{"formula": "m-HfO2 (111) slab in vacuum (P21/c, 5 cation layers)", "case": "49 Å² surface cell, 2 O swapped for NH on each of the top and bottom faces", "xc": "LDA on r²SCAN+rVV10 geometries", "remark": "not checked against measurements", "surface energy (mean of both faces, relative to the crystal and free NH3 and H2O at 0 K) [J/m²]": 2.2, "energy relative to the bulk monoclinic (P21/c) phase and free NH3 and H2O at 0 K [meV per cation]": 667.3, "energy change from the bare film (per O replaced by NH, taking up NH3 and giving off H2O, negative if favorable) [eV]": 0.843}
{"formula": "titanium trialuminide (Al3Ti)", "sg": "No. 139", "case": "(211) slab, outer planes as cut: Al/Al/Ti/Al at depths of 0.0/0.4/0.8/1.3 Å, axes: 3.8 × 3.8 × 8.6 Å", "xc": "r²SCAN+rVV10//rev-vdW-DF2", "remark": "not checked against measurements; the surface reconstructs far from this termination", "surface energy (at mid-range chemical potentials) [J/m²]": 2.2}
{"formula": "10-cation-layer free-standing (0001) slab of hexagonal wurtzite AlN (P63mc)", "case": "2×2 lateral cell of 33 Å², positive face decorated with OH⁻ and negative face with H⁺, 3 per face per cell", "xc": "PBEsol on r²SCAN+rVV10 geometries", "remark": "not checked against measurements", "surface energy (mean of both faces, relative to the crystal and free H2O at 0 K) [J/m²]": -0.1, "energy relative to the bulk wurtzite (P63mc) phase and free H2O at 0 K [meV per cation]": -9.3, "energy change from the bare film (per pair of charges put on the faces, taking up H2O, negative if favorable) [eV]": -5.313}
{"formula": "m-Hf0.5Zr0.5O2 (010) slab in vacuum (P21/c, 6 cation layers)", "case": "alternating Hf and Zr planes, 1 O adsorbed as peroxide on each surface per 27 Å² cell", "xc": "PBEsol on r²SCAN+rVV10 geometries", "remark": "not checked against measurements", "surface energy (mean of both faces, relative to the crystal and free O2 at 0 K) [J/m²]": 1.3, "energy relative to the bulk monoclinic (P21/c) phase and free O2 at 0 K [meV per cation]": 350.8, "energy change from the bare film (per O added as a peroxide, taking up O2, negative if favorable) [eV]": -0.209, "magnitude of the difference between its faces' vacuum levels [eV]": 0.01}
{"formula": "freestanding rutile-type GeO2 (P42/mnm) nanosheet with (110) faces and a thickness of 4 cation layers", "case": "clean surface", "xc": "r²SCAN on r²SCAN+rVV10 geometries", "remark": "not checked against measurements", "surface energy (mean of both faces) [J/m²]": 1.2, "energy relative to the bulk rutile (P42/mnm) phase [meV per cation]": 323.3, "magnitude of the difference between its faces' vacuum levels [eV]": 0.00}
{"formula": "m-ZrO2 (001) slab in vacuum (P21/c, 2 cation layers)", "case": "clean surface", "xc": "HSE06 on r²SCAN+rVV10 geometries", "remark": "not checked against measurements; it may have no barrier to the lower form; only metastable", "surface energy (mean of both faces) [J/m²]": 1.7, "energy relative to the bulk monoclinic (P21/c) phase [meV per cation]": 1421.9, "magnitude of the difference between its faces' vacuum levels [eV]": 0.01}
{"formula": "molybdenum (Mo)", "sg": "No. 229", "case": "(750) slab, vicinal to (110), no surface reconstruction", "xc": "r²SCAN+rVV10 on rescaled PBEsol geometries", "remark": "not checked against measurements", "surface energy [J/m²]": 3.6, "measured": "Mo (bcc, Im-3m): mean surface energy 2.2 J/m²"}
{"formula": "Ni2Al3(11-20) surface", "sg": "No. 164", "case": "axes: 4.0 × 4.0 × 4.9 Å", "xc": "optB88-vdW//rev-vdW-DF2", "remark": "not checked against measurements", "surface energy [J/m²]": 1.7}
{"formula": "niobium trialuminide (NbAl3)", "sg": "No. 139", "case": "(110) slab, outer planes as cut: AlNb/Al2/AlNb/Al2 at depths of 0.0/1.4/2.7/4.1 Å, axes: 3.8 × 3.8 × 8.6 Å", "xc": "r²SCAN+rVV10//rev-vdW-DF2", "remark": "not checked against measurements", "surface energy (at mid-range chemical potentials) [J/m²]": 3.0}
{"formula": "free-standing (110) film of 14 cation layers cut from zinc blende (F-43m) ZnO", "case": "orientation given in the axes of a 4.5 × 4.5 × 4.5 Å cell, both faces clean", "xc": "r²SCAN on r²SCAN+rVV10 geometries", "remark": "not checked against measurements", "surface energy (mean of both faces) [J/m²]": 1.2, "energy relative to the bulk wurtzite (P63mc) phase [meV per cation]": 167.7, "energy of the crystal that it was cut from relative to the bulk wurtzite (P63mc) phase [meV per cation]": 17.6, "magnitude of the difference between its faces' vacuum levels [eV]": 0.00}
{"formula": "Rh2Si(101) surface", "sg": "No. 62", "case": "outer planes as cut: Rh/Si/Rh/Rh at depths of 0.0/0.4/0.6/0.8 Å, axes: 5.5 × 3.9 × 7.4 Å", "xc": "rev-vdW-DF2", "remark": "not checked against measurements", "surface energy [J/m²]": 2.5}
{"formula": "free-standing (10-10) film of 2 cation layers cut from hexagonal (P-3m1) La2O3", "case": "orientation given in the axes of a 3.9 × 3.9 × 6.1 Å cell, both faces clean", "xc": "r²SCAN on r²SCAN+rVV10 geometries", "remark": "not checked against measurements; it may have no barrier to the lower form; only metastable", "surface energy (mean of both faces) [J/m²]": 1.4, "energy relative to the bulk hexagonal (P-3m1) phase [meV per cation]": 1008.0, "magnitude of the difference between its faces' vacuum levels [eV]": 0.00}
{"formula": "WAl5(10-10) surface", "sg": "No. 182", "case": "outer planes as cut: Al3W/Al4/Al3W/Al2 at depths of 0.0/1.4/2.9/4.2 Å", "xc": "r²SCAN+rVV10//rev-vdW-DF2", "remark": "not checked against measurements", "surface energy [J/m²]": 2.4}
{"formula": "freestanding rutile-type TiO2 (P42/mnm) nanosheet with (100) faces and a thickness of 6 cation layers", "case": "1:1 replacement of oxygen by NH, 3 per side in a 54 Å² (2×2) cell", "xc": "r²SCAN on r²SCAN+rVV10 geometries", "remark": "not checked against measurements", "surface energy (mean of both faces, relative to the crystal and free NH3 and H2O at 0 K) [J/m²]": 1.9, "energy change from the bare film (per O replaced by NH, taking up NH3 and giving off H2O, negative if favorable) [eV]": 1.117}
{"formula": "6-cation-layer free-standing (10-10) slab of hexagonal wurtzite GaN (P63mc)", "case": "5 adsorbed H2O per face in a 2×1 cell (33 Å²)", "xc": "r²SCAN on r²SCAN+rVV10 geometries", "remark": "the same calculation in r2SCAN+rVV10 missed its lab check", "surface energy (mean of both faces, relative to the crystal and free H2O at 0 K) [J/m²]": -1.5, "energy change from the bare film (per H2O taken up, negative if favorable) [eV]": -1.402}
{"formula": "HfSi", "sg": "Pnma", "case": "(111) surface, outer planes as cut: Hf/Si/Hf/Si at depths of 0.0/0.3/0.4/1.1 Å, axes: 6.9 × 3.8 × 5.2 Å", "xc": "optB88-vdW//rev-vdW-DF2", "remark": "not checked against measurements", "surface energy [J/m²]": 2.3}
{"formula": "iridium (Ir)", "sg": "No. 225", "case": "(223) slab, vicinal to (111), no surface reconstruction", "xc": "r²SCAN+rVV10 on rescaled PBEsol geometries", "remark": "not checked against measurements", "surface energy [J/m²]": 3.2}
{"formula": "Mo3Al(211) surface", "sg": "No. 223", "case": "outer planes as cut: Mo2/Al2Mo2/Mo2/Mo2 at depths of 0.0/0.5/1.0/2.0 Å", "xc": "optB88-vdW//rev-vdW-DF2", "remark": "not checked against measurements", "surface energy [J/m²]": 3.0}
{"formula": "a free-standing (0001) film of 4 cation layers cut from α (corundum, R-3c) Al2O3", "case": "indexed on a 4.8 × 4.8 × 13.0 Å cell, bare", "xc": "one-shot HSE06 on r²SCAN+rVV10 orbitals and geometries", "remark": "not checked against measurements", "surface energy (mean of both faces) [J/m²]": 1.7, "energy relative to the bulk α (corundum, R-3c) phase [meV per cation]": 533.2}
{"formula": "RuAl", "sg": "Pm-3m", "case": "(6 -1 1) surface, unreconstructed, vicinal to Al-ended (100), second lowest-energy edge termination in PBEsol at midway chemical potentials, whose least coordinated atom is Al with 4 neighbours, with 1 more Al atom per period than the crystal and its terraces would have", "xc": "LDA on rescaled PBEsol geometries", "remark": "not checked against measurements", "surface energy (chemical potentials midway between the pure elements' limits) [J/m²]": 1.9}
{"formula": "freestanding rutile-type SnO2 (P42/mnm) nanosheet with (100) faces and a thickness of 2 cation layers", "case": "clean surface", "xc": "r²SCAN on r²SCAN+rVV10 geometries", "remark": "not checked against measurements", "surface energy (mean of both faces) [J/m²]": 1.4, "energy relative to the bulk rutile (P42/mnm) phase [meV per cation]": 1368.8, "magnitude of the difference between its faces' vacuum levels [eV]": 0.00}
{"formula": "Cu", "sg": "Fm-3m", "case": "(320) surface, unreconstructed, vicinal to (110)", "xc": "RPBE on rescaled PBEsol geometries", "remark": "not checked against measurements", "surface energy [J/m²]": 1.4, "measured": "Cu (Fm-3m): mean surface energy 1.78 J/m²"}
{"formula": "nickel monosilicide (NiSi)", "sg": "No. 62", "case": "(101) slab, outer planes as cut: Si/Si/Ni2/Ni at depths of 0.0/0.6/0.8/2.2 Å, axes: 5.2 × 3.4 × 5.6 Å", "xc": "r²SCAN+rVV10//rev-vdW-DF2", "remark": "not checked against measurements", "surface energy [J/m²]": 2.3}
{"formula": "copper dialuminide (CuAl2)", "sg": "No. 140", "case": "(100) slab, outer planes as cut: Al2/Al2/Cu2/Al2 at depths of 0.0/1.1/2.1/3.0 Å, axes: 6.0 × 6.0 × 4.9 Å", "xc": "r²SCAN+rVV10//rev-vdW-DF2", "remark": "not checked against measurements; in this method the crystal is unstable against its neighbouring phases", "surface energy (at mid-range chemical potentials) [J/m²]": 1.4}